Computed values

crystal & symmetry & functional & result \\
\hline
orthorhombic Bi1 Cd1 Li2 Mg1 Sb1 & No. 25 & DFT-r2SCAN & maximum phonon frequency at Γ (simulation cell) 312.9 1/cm; E_mix (ref. Li₂MgCdBi₂ and Li₂MgCdSb₂, both P-4m2) 2.261 meV/atom \\
monoclinic ordered Sr₀.₅Ca₀.₅SnS₂ & No. 10 & DFT-PBEsol & maximum phonon frequency at Γ (simulation cell) 248.2 1/cm; directionally averaged hole effective mass (harmonic mean) 0.305 m₀ \\
chalcopyrite CuTlSe₂ & - & DFT-r2SCAN & maximum phonon frequency at Γ (simulation cell) 191.2 1/cm \\
orthorhombic Au1 Ca1 Te3 Y1 & No. 63 & PET-MAD-S 1.6 (machine-learned potential) & maximum phonon frequency at Γ (simulation cell) 179.1 1/cm \\
monoclinic S2 Se1 Zn3 & No. 9 & DFT-PBEsol & maximum phonon frequency at Γ (simulation cell) 326.9 1/cm \\
MoS3 & Imma & PET-MAD-S 1.6 (machine-learned potential) & maximum phonon frequency at Γ (simulation cell) 467.1 1/cm \\
Ca2MgAl2Se6 & P1 & DFT-r2SCAN & maximum phonon frequency at Γ (simulation cell) 397.5 1/cm \\
Ba2Zn3CdO6 & C2 & r²SCAN+D3(BJ)-ATM & maximum phonon frequency at Γ (simulation cell) 597.6 1/cm; E_mix (ref. BaZn₂O₃ and BaCd₂O₃, both Immm) 18.57 meV/atom \\
monoclinic Br1 Cl1 H2 O2 Rb4 & No. 6 & DFT-PBEsol & maximum phonon frequency at Γ (simulation cell) 3647 1/cm; E_mix (ref. Rb₂HOBr and Rb₂HOCl, both P21/m) 1.9 meV/atom \\
Ta2AsP & Cm & PET-MAD-S 1.6 (machine-learned potential) & maximum phonon frequency at Γ (simulation cell) 396.2 1/cm \\
orthorhombic ordered Ga₀.₅Al₀.₅As₀.₂₅P₀.₅Sb₀.₂₅ & No. 35 & DFT-HSE06 & maximum phonon frequency at Γ (simulation cell) 411.8 1/cm; E_mix (ref. Ga₂Al₂As₃Sb and Ga₂Al₂P₃Sb, both Cmm2) 3.101 meV/atom \\
orthorhombic B3 N1 P2 & No. 63 & GFN1-xTB (tight binding) & maximum phonon frequency at Γ (simulation cell) 1104 1/cm \\